BeGaAlTe4 in I-4, No. 82, under biaxial strain of +0.8% in the (001) plane
functional: HISS+SOC
volume: 28.8 Å³/atom

Sc3InN4 in Pmmm, No. 47, under biaxial strain of -1.2% in the (010) plane
functional: r2SCAN meta-GGA
energy relative to the unstrained cell: 4.701 meV/atom
mean in-plane stress, positive in tension: -5.233 GPa